First-principles data

With HSE06 at r2SCAN's lattice, we obtain for the C–Si complex (C_O–Si_Hf) in hafnium zirconium oxide HfZrO₄ (Pc, no. 7) (polar orthorhombic phase, Hf and Zr in alternate (001) planes, charge +4, at a 4-fold site of O, C1 symmetry, local vibrational mode: the highest of 5, an asymmetric O-C-Si stretch) (remark: its lab check passed, but had no case like this) a harmonic vibrational wavenumber of 1481 1/cm.